Calculated properties

- CuAuSn (No. 216): GGA-PBEsol minimum optical phonon frequency ω_min at the Γ point (imaginary modes negative) 115.5 1/cm
- Zr3TeS3Se2 (No. 8): rVV10 mean density of states in a window of roughly ±0.4 eV centred on EF 0.205 states/eV per atom, isotropic shear modulus μ (Hill approximation) 19.43 GPa, VRH-averaged elastic modulus E 48.24 GPa, ω_max(Γ) of the simulation cell 296.6 1/cm, excess enthalpy over a mechanical mixture of Cm Zr3S4Se2 and Cm Zr3Te4Se2 11.12 meV per atom, VRH Poisson's ratio 0.241
- YWN3 (Pm), +2.4% biaxial strain in the (001) plane: r²SCAN E_strain 11.79 meV per atom, mean in-plane normal stress in the tension-positive convention 5.155 GPa
- SnGe6C (No. 156): r²SCAN theoretical energy band gap 0.00 eV
- clinopyroxene magnesium metagermanate (No. 15): GGA-PBEsol mean high-frequency relative permittivity 3.450, mean long-wavelength refractive index 1.857 [experimental value: MgGeO3 (phase not stated): refractive index 1.759 (at 589 nm, greatest principal value)]
- ordered Cd0.2Hg0.2Zn0.6S (No. 44): PET-OMAD-S (machine-learned potential) (remark: without LO-TO splitting) highest Γ-point phonon frequency 316 1/cm
- ordered Hg0.25Zn0.75S (No. 160): GGA-PBEsol minimum optical phonon frequency ω_min at the Γ point (imaginary modes negative) 29.22 1/cm
- KAuSe2 (No. 127): HSE minimum optical phonon frequency ω_min at the Γ point (imaginary modes negative) 15.19 1/cm
- VMoGe4 (No. 12): GGA-PBEsol theoretical energy band gap 0.00 eV
- AgMg2AlTe4 (I-42m), at 1.5 GPa: HSE (remark: without LO-TO splitting) highest Γ-point phonon frequency 322 1/cm
- VSe (vanadium monoselenide) (No. 194): GGA-PBEsol (remark: not the ground state) mean density of states in a window of roughly ±0.2 eV centred on EF 0.964 states/eV per atom, average band velocity magnitude at EF 2.248 10⁵ m/s, spin polarization near the Fermi level 43.16 %, largest on-site spin moment 1.816 μB
- Na2Cu2ZrTe4 (No. 12): r²SCAN minimum optical phonon frequency ω_min at the Γ point (imaginary modes negative) 27.99 1/cm
- Ba3FeNb2O9 (No. 164): MACE-MPA-0 (machine-learned potential) second-order elastic constant C44 17.30 GPa, VRH Poisson's ratio 0.415, isotropic aggregate VP 4.885 km s⁻¹, polycrystalline transverse sound velocity 1.859 km s⁻¹, Debye temperature (elastic) 257.3 K
- CdHfF6 (No. 225): HSE06+BSE exciton binding energy (lowest direct state) 2.324 eV, energy of the lowest optically active exciton 6.819 eV, refractive index at λ = 589 nm from the Bethe–Salpeter equation 1.505
- Na2CuAsSe4 (No. 121): MACE-MPA-0 (machine-learned potential) formation energy -0.44 eV/atom
- NaAgF6 (No. 148), +1% uniaxial strain parallel to [1-100]: LDA E_strain 0.082 meV per atom, uniaxial stress (tension positive) 0.212 GPa